r2SCAN gives Cu2PrSrGe2 (space group P-3m1) a modulus of rigidity (G) of 41 GPa and a Young's modulus E of 104 GPa.